Task: estimate the finite-field PBEsol result for those unreacted O-H bonds that were held in place (4 per cell) around the step O-HfCl3* + H2O2 → O-HfCl2(OOH)* + HCl (earlier: HfCl4 binds at O-H and loses Cl as HCl) on α-cristobalite SiO2(101) with 4.9 single silanols per nm² (1.6 nm² cell) (remark: not checked against measurements; each bond is taken as a local mode).
Answer: total IR absorption intensity of these bonds' stretches in the step's initial state (E-field along the surface normal) 161 km/mol

Q: What does finite-field PBEsol give for those unreacted Si-H bonds that were held in place (4 per cell) around the step O-H* + Hf(NEtMe)4 → O-Hf(NEtMe)3* + HNEtMe on Si(100)-(2×1), with one OH and one H on each dimer, and every OH on the same side of the row (1.2 nm² cell) (remark: not checked against measurements; the product may have lower forms; each bond is taken as a local mode)?
A: The total IR int. of their str. modes (after step, out-of-plane E-field) is 50 km/mol.

Q: What does finite-field PBEsol give for those unreacted O-H bonds that were held in place (11 per cell) around the step O-H* + O-HfCl3* → (O)2HfCl2* + HCl (earlier: HfCl4 binds at O-H and loses Cl as HCl) on surface-hydroxylated α-Al₂O₃(0001) with bridge-bonded OH at an areal density of 15.3 nm⁻² (cell area 1.4 nm²) (remark: not checked against measurements; each bond is taken as a local mode)?
A: The total IR absorption intensity of these bonds' stretches in the step's initial state (E-field along the surface normal) is 65 km/mol.

Task: estimate the finite-field PBEsol result for those unreacted O-H bonds that were held in place (6 per cell) around the step O-H* + HfCl4 → O-HfCl3* + HCl on (0001) surface of β-Si₃N₄ bearing 6.0 OH and 6.0 NH per square nanometer (cell area 1.5 nm²) (remark: not checked against measurements; each bond is taken as a local mode).
Answer: total IR absorption intensity of these bonds' stretches in the step's initial state (E-field along the surface normal) 104 km/mol